Calculated properties

Compound & Space group & Theory & Shear modulus [GPa] & Modulus of elasticity [GPa] \\
\hline
KTaAs2 & R-3m & DFT-r2SCAN & 32 & 80 \\